Computed values

| compound | system | functional | remark | result |
|---|---|---|---|---|
| cubic strontium titanium oxide | palladium-for-strontium substitution | r²SCAN with HSE06 band edges | less sure for a partly filled d or f shell; a charge may not be stable; the host's gap is unsure | transition level above valence band (0/-1) 2.49 eV; transition level below conduction band (0/-1) 0.84 eV; transition level above valence band (-1/-2) 2.73 eV; transition level below conduction band (-1/-2) 0.60 eV |
| initially bare amorphous HfO2, then modified (O replaced by 2 F: 7.5 per nm²) | recoil ejection of HfF5 from the surface, kick along the outward normal to the group HfF5 as a whole with ligands that it shared with its neighbours, which has 2 Hf-F and 4 F-Hf bonds to the surface and whose Hf lies 1.82 Å below the highest atom, 1.19 nm² cell at 0 K | r²SCAN molecular dynamics | not checked against measurements; it probably comes clear as an ion, and the cost of making it neutral is counted; may be off, as the trajectory didn't conserve energy well; a learned potential made the glass | outward kinetic energy left to the HfF5 once it has escaped (estimated after a recoil of 16.5 eV) 0.13 eV |
| Sn at the Σ3 (111)[1-10] symmetric tilt grain boundary in fcc Rh | one solute atom per 0.75 nm² | r2SCAN | only its sign was checked against measurements; the host has moments that may be an artifact | Rice-Wang change in the work of separation per solute atom (negative if embrittling) (solute at its most stable site on either fracture surface) -1.30 eV; change in the work of separation per area (solute at its most stable site on either fracture surface) -0.28 J/m² |
| (101)-oriented alpha-cristobalite SiO2 with 4.9 Q3 Si-OH surface sites per nm² | band of the skeletal bend at CH bonded to two C and Ru (mixed with the antisymmetric Ru-C stretch of CH bonded to two C and Ru; the lower in wavenumber of 2 such; one mode per cell) at the reacting site before the step O-Ru(EtCp)* + N2H4 → O-Ru(NHNH2)* + EtCpH (earlier: Ru(EtCp)(dmpd) binds at O-H and loses dmpd as Hdmpd; dmpd = 2,4-dimethylpentadienyl), computational cell 1.6 nm² in area | r²SCAN+rVV10 | such values missed their lab check in r2SCAN+rVV10 | harmonic wavenumber 578 cm-1; harmonic wavenumber with D in place of H 516 cm-1 |